DFT results

- WC-type ZrSe: GGA-PBEsol elastic stiffness c33 253.7 GPa, elastic stiffness c44 132.4 GPa, VRH Poisson's ratio 0.247, polycrystalline longitudinal elastic wave velocity vl 5.727 km/s, polycrystalline transverse sound velocity 3.320 km/s, Debye temperature from elastic constants 407.8 K
- ordered MgSe0.5Te0.5 (space group P3m1), P = 1.5 GPa: PET-OMAD-S (machine-learned potential) volume 28.5 Å³/atom
- NaAgF6 (space group R-3): r²SCAN (remark: doubtful: two programs disagree under PBEsol) double refraction (ne − no) -0.018
- ScWN3 (space group P21/m): r²SCAN electron effective mass m* 0.49 m₀
- ZrMoN (space group P4/nmm), P = 16 GPa: optB88-vdW electronic density of states near the Fermi level (within about 0.2 eV) 0.411 states/eV per atom
- NbV3W2 (space group P3m1): RPA@r2SCAN energy of mixing ΔE_mix (reference states: V2W and Nb2W, both in space group P-3m1) 17.57 meV/atom
- orthorhombic LaInO3, under uniaxial strain of -2.25% in the [100] direction: r²SCAN minimum optical phonon frequency ω_min at the Γ point (imaginary modes negative) 74.39 cm^-1, average electronic part of the relative permittivity 4.471, orientationally averaged refractive index in the long-wavelength limit 2.114
- Sr2GeAl7 (space group P-4m2): GGA-PBEsol (remark: doubtful) c-axis resistivity due to electron-phonon scattering at 300 K 162.7 uOhm cm